pristine (0001) facet of β-phase Si3N4, Cl atom (bonded to Al, and to Si of the surface; one of 2 alike) of intact adsorbed AlCl3, surface coverage 0.67 nm⁻²; PBEsol ΔSCF on r²SCAN+rVV10 geometries (remark: not checked against measurements; the surface is metastable, as it has a lower form; at best metastable, as a reacted form is lower); Cl 2p3/2 BE shift (reference: Cl attached to Al in AlCl3 vapor): -0.09 eV
amorphous InGaZnO4 with 6.9 OH per nm², Cl atom (in Cl2HSi; bonded to Si; accepting an H bond from O; one of 2 alike) of reacted SiHCl3 (split into Cl2HSi (on O) and Cl (on Ga)), coverage 0.86 per nm²; PBEsol ΔSCF on r²SCAN+rVV10 geometries (remark: not checked against measurements; one small patch, and a learned potential made the glass; the surface is metastable, as it has a lower form; other products may be lower); Cl 2p3/2 BE shift (reference: Cl attached to Si in SiHCl3 vapor): -1.36 eV